Simulation summary

- Hf1 Pt2 S8 Sn1, sheet: r2SCAN+rVV10 ionization potential (IP) 6.6 eV
- As1 Ga3 P2 in I-4m2, (100) surface, 7.7 Å film: DFT (LDA) ionization potential (IP) 5.3 eV
- AlSe in C2/m, sheet, 1 layer: optB88-vdW ionization potential (IP) 5.2 eV
- wolframite-type InNbO$_4$, (001) surface, 7.8 Å film: DFT-PBE ionization potential (IP) 6.6 eV
- Cd1 Hg2 Te3 in P3m1, (11-20) surface, 4.6 Å film: DFT-r2SCAN ionization potential (IP) 5.3 eV
- Hf1 O1 S1 in P2$_1$3, (001) surface, 11.3 Å film: HSE06@PBE ionization potential (IP) 5.7 eV
- zinc-blende AlN, (110) surface, 9.3 Å film: DFT-PBE ionization potential (IP) 5.7 eV; vs measured: AlN (P63mc): ionisation energy 9.5 eV (air-exposed epitaxial film, unchanged after sputter and anneal, synchrotron ARUPS)
- wurtzite BP in P63mc, (10-10) surface, 8.3 Å film: DFT-PBEsol ionization potential (IP) 5.1 eV
- In2 N1 P1 in P3m1, (11-20) surface, 7.8 Å film: DFT-PBE ionization potential (IP) 5.3 eV
- PdSeO3, neutral Se vacancy in a sheet, 20-atom cell: DFT-PBE (remark: doubtful) ionization potential (IP) 5.7 eV
- Ba1 Bi1 Li1 in P-62m, (10-10) surface, 14.5 Å film: revTPSS ionization potential (IP) 2.6 eV
- clausthalite (PbSe), (110) surface, 13.2 Å film: rSCAN ionization potential (IP) 4.9 eV
- alpha-SnO, sheet, 1 layer: PBE+D3(BJ) ionization potential (IP) 5.4 eV; vs measured: SnO (P4/nmm): ionisation energy 4.65 eV (film, p-type, measured in air, photoelectron spectroscopy in air)
- Na2HCl, (11-20) film, about 7 Å thick ({110} on the underlying cubic axes), with F for the outermost Cl: DFT-PBE ionization potential (IP) 4.0 eV
- 2H delafossite CuGaO$_2$, (11-20) surface, 7.4 Å film: DFT-PBEsol ionization potential (IP) 4.8 eV
- SnGeN2 in Ima2, (010) surface, 11.7 Å film: DFT-PBEsol ionization potential (IP) 4.5 eV
- rock-salt PbTe in Fm-3m, (001) surface, 12.9 Å film: DFT-PBEsol ionization potential (IP) 4.6 eV; vs measured: PbTe (Fm-3m): ionisation energy 5 eV (photoemission threshold)
- Bi2Sb2SeTe5 in Cm, sheet, 1 layer: optB86b-vdW (remark: doubtful) ionization potential (IP) 5.2 eV
- Ge1 Si5 in Imm2, (100) surface, 7.8 Å film, hydrogen-capped: DFT (LDA) ionization potential (IP) 4.8 eV
- Na3I2Br in P-6m2, (11-20) surface, 8.6 Å film: PBE+D3(BJ) ionization potential (IP) 6.0 eV
- Ge1 S1, sheet: WC ionization potential (IP) 4.7 eV
- Al2 S1 Se1 in R3m, sheet, 3 layers: r2SCAN+rVV10 ionization potential (IP) 5.9 eV
- Bi1 Sb1 Te3 in R3m, sheet, 1 layer: PBE+D3(BJ) (remark: doubtful) ionization potential (IP) 5.1 eV
- chalcopyrite MgSiAs$_2$, (110) surface, 4.2 Å film: DFT-PBEsol ionization potential (IP) 5.4 eV
- Ga3Al2P2As3 in R3m, (11-20) surface, 8.0 Å film: DFT-PBE ionization potential (IP) 5.2 eV
- Al1 As1 In1 P1 in P3m1, (11-20) surface, 4.1 Å film: HSE06@PBE ionization potential (IP) 6.1 eV
- Br1 Cl1 K2 in R-3m, (11-20) surface, 8.8 Å film: DFT-PBE ionization potential (IP) 5.6 eV
- β-Si$_3$N$_4$ in P6$_3$/m, (0001) surface, 5.9 Å film: HSE06@PBE ionization potential (IP) 7.0 eV
- hexagonal diamond Si in P63/mmc, (11-20) surface, 7.6 Å film, hydrogen-capped: DFT (LDA) ionization potential (IP) 5.0 eV
- cubic diamond (C), (110) surface, 3.8 Å film, hydrogen-capped: DFT-PBEsol ionization potential (IP) 3.9 eV
- trigonal Te in P3$_1$21, (0001) surface, 6.0 Å film: DFT (LDA) ionization potential (IP) 5.5 eV; vs measured: Te (P3121): ionisation energy 4.9 eV (photoemission threshold)
- chalcopyrite ZnGeP$_2$ in I-42d, (110) surface, 3.9 Å film: PBE+D3 ionization potential (IP) 5.7 eV